[r²SCAN on HSE06 geometries] HfZrO4 [Pc], scandium at the hafnium position paired with strontium at the hafnium position, polar orthorhombic phase, Hf and Zr in alternate (001) planes, charge 0, spin 1/2, about C1 symmetry, nucleus: Sc with 7 O at 2.02 to 2.27 Å, part of the defect, 3.75 Å from the atom with the most spin (remark: transition-metal guests' couplings missed their lab check; a lower, rearranged state exists): scandium-45 isotropic hyperfine constant = -0.07 MHz, anisotropic hyperfine constant b of ⁴⁵Sc (A∥ = a + 2b) = 0.25 MHz
[DD-PBE0 on HSE06 geometries] AlN, beryllium at the aluminum position paired with scandium at the aluminum position, charge +1, spin 1, about C1 symmetry, nucleus: Sc with 4 N at 2.02 to 2.14 Å, part of the defect, 3.77 Å from the atom with the most spin (remark: transition-metal guests' couplings missed their lab check): scandium-45 isotropic hyperfine constant = 36.5 MHz, anisotropic hyperfine constant b of ⁴⁵Sc (A∥ = a + 2b) = 13.7 MHz
[r²SCAN on HSE06 geometries] GaN, scandium at the gallium position paired with a nitrogen self-interstitial, charge +2, spin 1/2, about Cs symmetry, nucleus: Sc with 6 N at 2.02 to 2.40 Å, part of the defect, 2.36 Å from the atom with the most spin (remark: transition-metal guests' couplings missed their lab check): scandium-45 isotropic hyperfine constant = -15.4 MHz, anisotropic hyperfine constant b of ⁴⁵Sc (A∥ = a + 2b) = 1.30 MHz